{"formula": "Sr2PbSnO6", "sg": "P21/c", "xc": "r²SCAN", "volume [Å³/atom]": 14}
{"formula": "Nb2CaSrN2O4", "sg": "I4mm", "xc": "MS1", "remark": "doubtful", "electron effective mass [m_e]": 0.65}
{"formula": "AlTi2C", "sg": "R-3m", "case": "-1.5% biaxial strain in the (11-20) plane", "experiment": "unstrained AlTi2C (MAX phase): band gap 0 eV (metallic, no gap)", "xc": "OFR2", "computed band gap [eV]": 0.0}
{"formula": "Zn7Se6Te", "sg": "R3m", "xc": "HSE", "formation energy [eV/atom]": -0.8}